{"compound": "alpha-quartz SiO2", "system": "Ga atom occupying a Si lattice site (Ga_Si), charge +1, spin 1, about C1 symmetry, nucleus: O with 2 Si at 1.59 to 1.64 Å, 2.56 Å from the atom with the most spin", "method": "HSE06", "remark": "HSE06, which gave the structure, may spread the hole too far", "isotropic ¹⁷O HFCC [MHz]": -0.83, "anisotropic ¹⁷O hyperfine coupling constant b (A∥ = a + 2b) [MHz]": -4.24, "¹⁷O quadrupole coupling constant [MHz]": -5.08, "EFG asymmetry parameter η": 0.31, "N↑ − N↓ in the atom's Voronoi cell [electrons]": 0.045, "s-orbital spin population in the atom's PAW sphere [electrons]": 0.001}
{"compound": "porous carbon-doped oxide (SiCOH) with a methyl-to-silicon ratio of 2:3 (Si27C18O45H54 supercell)", "system": "reaction Si-CH3 + H2O → Si-OH + CH4 of one molecule with one Si-CH3 bond, one site picked for a low-lying TS, d(Si–C) = 1.84 Å, attacked Si bound to 3 O + 1 C, leaving C to 3 H + 1 Si, ∠Si–C–X = 110°, 111°, 111°", "method": "PBE0-D3(BJ) on r2SCAN+rVV10 geometries", "remark": "the same calculation in r2SCAN+rVV10 missed its lab check on reaction energies; the glass is a bond-switching model; includes a lasting rearrangement of the glass", "overall reaction energy from the separated molecule and glass to the reacted glass and gaseous by-product (negative if exothermic) [eV]": -1.04}
{"compound": "O-substituted wurtzite Al0.75Sc0.25N (anion-site fraction 6.25%) with compensating cation vacancies (cation-site fraction 2.08%)", "system": "(0001) film, +2% epitaxial strain, one Al35Sc12N45O3 SQS supercell, single-domain state", "method": "PBEsol", "remark": "the same calculation in r2SCAN+rVV10 missed its lab check", "out-of-plane d33,f of a substrate-clamped film [pm/V]": 15.48}
{"compound": "diffusion of oxygen along the Σ5 (310)[001] symmetrical tilt grain boundary in body-centered cubic molybdenum", "method": "r2SCAN", "remark": "this method missed its lab check", "barrier to interstitial diffusion of O along [001] [eV]": 0.87, "barrier to interstitial diffusion of O along [1-30] [eV]": 0.97}
{"compound": "cluster of 2 Sb atoms on Si(111) with each top Si atom bonded to one CH3", "system": "most stable horizontal arrangement", "method": "r2SCAN+rVV10", "minimum Sb–Sb distance within the cluster [Å]": 2.48, "shortest bond length to surface H [Å]": 3.29, "q_B(cluster) [e]": 0.02, "net Hirshfeld spin moment of the cluster [Bohr magnetons]": 0.0, "adhesion energy relative to the free cluster frozen in its supported geometry (positive = bound) [eV]": 0.25}
{"compound": "HfPdGe", "space_group": "P21/m", "system": "r2SCAN cell and atomic positions, with c > a > b", "method": "LAK", "Fermi velocity averaged over the Fermi surface [×10⁵ m/s]": 3.24}
{"compound": "Mn-for-Sc substitution at the Σ3 (112)[1-10] STGB of L1_2 Al3Sc", "system": "optimal segregation site, A = 1.64 nm² per solute atom", "method": "r2SCAN", "nearest Al neighbour distance from the Mn solute [Å]": 2.66, "Hirshfeld magnetic moment of the Mn solute [Bohr magnetons]": 3.17, "Voronoi volume of the Mn solute [Å^3]": 15.3}
{"compound": "hcp Ru", "space_group": "P63/mmc", "system": "F migration by the interstitial mechanism, path: the lowest for long-range travel along one line", "method": "PBEsol", "remark": "a rival form or path lies close; this method missed its lab check", "migration energy E_m at ΔV/V_0 = -1.5% (hydrostatic) [eV]": 0.485, "migration energy E_m at ΔV/V_0 = +1.5% (hydrostatic) [eV]": 0.489, "E_m at -2% biaxial (001) in-plane strain [eV]": 1.114, "E_m at +2% biaxial (001) in-plane strain [eV]": 0.011, "migration barrier E_m, uniaxially stressed along [100] to -1% strain [eV]": 0.590, "migration barrier E_m, uniaxially stressed along [100] to +1% strain [eV]": 0.388}
{"compound": "Si2N2O", "space_group": "Cmc21", "system": "C on N's site next to a vacancy of O, charge 0, spin 1/2, about C1 symmetry, nucleus: Si with 1 O at 1.63 Å and 3 N at 1.71 to 1.73 Å, 4.43 Å from the atom with the most spin", "method": "r2SCAN on HSE06 geometries", "N↑ − N↓ in the atom's Voronoi cell [electrons]": 0.003}
{"compound": "zinc-blende GaAs", "space_group": "F-43m", "system": "interstitial Al, charge +1, no free-carrier scattering", "method": "PBEsol (partly with r2SCAN force constants) + T-matrix and Boltzmann transport", "remark": "the same calculation in r2SCAN missed its lab check on dopants that give free carriers; the defect's scattering is probably a little low", "defect concentration giving Δκ_L/κ_L,0 = −10% at 300 K [per cm³]": 9.3e+18, "defect concentration giving Δκ_L/κ_L,0 = −50% at 300 K [per cm³]": 1.7e+20}
{"compound": "gaseous SiFI", "system": "name: fluoroiodosilylene", "method": "ωB97X-D3(BJ)", "zero-point energy correction [eV]": 0.090}
{"compound": "rutile-type TiO2–SnO2 superlattice with (001) interfaces", "system": "1 and 3 cation planes in turn, stress-free, space group Cmmm", "method": "r2SCAN+rVV10", "remark": "not checked against measurements", "ECN of Ti": 6, "largest titanium shift from the ideal position [Å]": 0.00, "largest oxygen shift from the ideal position [Å]": 0.07}